Calculated properties

We ran DFT-r2SCAN on Mg2Ni3Zn (space group R-3m) and found that its position of the reflectivity dip is 390 nm and its reflectivity at the bottom of the spectral dip is 42 %. When C17H18ClNO (space group P-1) is calculated with r2SCAN+rVV10 shifted to the HSE06 gap, the photon energy at which the direct absorption coefficient reaches 1 μm⁻¹ is 4.21 eV, the calculated absorption onset relative to the band gap is 0.04 eV, the photon energy at which the direct absorption coefficient reaches 10 μm⁻¹ is 4.28 eV, the optical absorption coefficient for vertical transitions at a wavelength of 589 nm is 0.00 per μm and the ideal solar conversion efficiency of a 0.5 micron thick PV cell without phonon-assisted absorption is 0.0 %. When As2 Br1 O10 Y5 (space group C2/m, monoclinic) is calculated with DFT-r2SCAN, the magnitude of the Br quadrupole coupling constant is 74.4 MHz and the frequency of the uppermost Br NQR line is 37.6 MHz. We ran r2SCAN+rVV10 on K1 La1 Se4 Sr2 (space group P2/m, monoclinic) and found that its calculated band gap is 1.77 eV. When Ga1 S1 Se2 Y4 (space group P2/m, monoclinic) is calculated with DFT-r2SCAN, the PDOS(E_F) of yttrium 4d orbitals per eV per atom of Y is 0.58, the PDOS(E_F) of gallium 4s orbitals per eV per atom of Ga is 0.003, the PDOS(E_F) of gallium 4p orbitals per eV per atom of Ga is 0.42, the PDOS(E_F) of selenium 4p orbitals per eV per atom of Se is 0.074 and the PDOS(E_F) of sulfur 3p orbitals per eV per atom of S is 0.049. When Cd2 Ir1 Na2 O6 (space group C2/m, monoclinic) is calculated with DFT-r2SCAN, the formation energy per atom is -1.23 eV/atom. When Bi4 La2 Sn1 (space group I4/mmm, tetragonal) is calculated with r2SCAN+rVV10, the PDOS(E_F) of lanthanum 5d orbitals per eV per atom of La is 0.46, the PDOS(E_F) of lanthanum 4f orbitals per eV per atom of La is 0.18, the PDOS(E_F) of tin 5s orbitals per eV per atom of Sn is 0.090, the PDOS(E_F) of tin 5p orbitals per eV per atom of Sn is 0.78, the PDOS(E_F) of bismuth 6s orbitals per eV per atom of Bi is 0.038 and the PDOS(E_F) of bismuth 6p orbitals per eV per atom of Bi is 0.43. We ran DFT-r2SCAN on Au1 Ba1 Ca1 Si3 (space group Fmmm, orthorhombic) and found that its ε_2^inter(3 eV) is 13 and its ε_2^inter(5 eV) is 7.3. When Al1 Cr1 O6 Sb1 (space group P4₂nm, tetragonal) is calculated with r2SCAN+U shifted to the HSE06 gap, the ordinary refractive index at 589 nm is 2.49 and the refractive index n_c at 589 nm is 2.59. When Cs1 Sc1 Te3 Zn1 (space group Cmcm, orthorhombic) is calculated with r2SCAN+rVV10, the energy offset between the first and second valence bands is 0.08 eV. When Br4 Cl2 Ni1 Rb2 (space group I4/mmm, tetragonal) is calculated with r2SCAN+U+rVV10, the PDOS(E_F) of nickel 3d orbitals per eV per atom of Ni is 0.17, the PDOS(E_F) of bromine 4p orbitals per eV per atom of Br is 0.59 and the PDOS(E_F) of chlorine 3p orbitals per eV per atom of Cl is 0.12. When Ru2Sb3P (space group Pm) is calculated with DFT-r2SCAN, the mean Ru Bader volume is 17.3 Å^3, the mean Sb Bader volume is 22.1 Å^3 and the mean P Bader volume is 17.8 Å^3. When F6 Na1 Pb1 Pd1 (space group P4₂nm, tetragonal) is calculated with DFT-r2SCAN, the nearest-neighbour Pd–F distance is 1.94 angstrom, the nearest-neighbour Na–F distance is 2.28 angstrom and the nearest-neighbour Pb–F distance is 2.37 angstrom. When Cl8 Li2 Pa1 Pb1 (space group P1̄, triclinic) is calculated with r2SCAN+rVV10, the formation energy per atom is -1.97 eV/atom. When In3 Ir1 Mg4 (space group P4/mmm, tetragonal) is calculated with DFT-r2SCAN, the PDOS(E_F) of iridium 5d orbitals per eV per atom of Ir is 0.37, the PDOS(E_F) of indium 5s orbitals per eV per atom of In is 0.096 and the PDOS(E_F) of indium 5p orbitals per eV per atom of In is 0.43. We ran r2SCAN+rVV10 on As1 Br5 Na2 (space group C2, monoclinic) and found that its electron effective mass along b is 0.19 m_e and its electron effective mass along the c axis is 15 m_e. When KAg2SbS3 (space group P-1) is calculated with DFT-r2SCAN, the mean K Bader volume is 22.0 Å^3, the mean Ag Bader volume is 21.6 Å^3, the mean Sb Bader volume is 23.0 Å^3 and the mean S Bader volume is 29.0 Å^3. We ran DFT-r2SCAN on Ge1 Ta6 W5 (space group Immm, orthorhombic) and found that its volume is 16.8 A^3/atom. We ran DFT-r2SCAN on W2Ru5Ir (space group Amm2) and found that its lightness in the CIE L*a*b* color space is 83, its a* is 0.00, its CIELAB b* is 0.00 and its chroma (C*_ab) is 1. We ran r2SCAN+rVV10 shifted to the HSE06 gap on La2SnSe4 (space group C2/m) and found that its refractive index at 589 nm in a direction 26° from the a axis is 3.38, its b-axis refractive index at 589 nm is 3.56 and its n at 589 nm along the indicatrix axis 53° from the crystallographic c axis is 3.80. We ran r2SCAN+rVV10 on Sb-121 Mossbauer data on Bi1 Sb2 Sc3 (space group Immm, orthorhombic) and found that its Sb isomer shift δ (vs. InSb) is 1.33 mm/s, its e²qQ for Sb is -0.30 mm/s, its Sb-site V_zz is 0.69 ×10²¹ V/m² and its η of the EFG at Sb is 0.02. When Cu1 Ga1 Hg2 Se4 (space group I4̄, tetragonal) is calculated with GW (G0W0 from HSE06), the Z_VBM is 0.71 and the quasi-particle pole strength at the conduction band bottom is 0.75. When HfNi7P2 (space group I4/mmm) is calculated with DFT-r2SCAN, the hyperbolic bandwidth is 0.00 eV and the average interband dielectric loss factor ε″ over the 800–2500 nm band is 26. We ran DFT-r2SCAN on Pd2Pt5Ga (space group Pbam) and found that its PDOS(E_F) of palladium 4d orbitals per eV per atom of Pd is 1.01, its PDOS(E_F) of platinum 5d orbitals per eV per atom of Pt is 1.09, its PDOS(E_F) of gallium 4s orbitals per eV per atom of Ga is 0.067 and its PDOS(E_F) of gallium 4p orbitals per eV per atom of Ga is 0.12.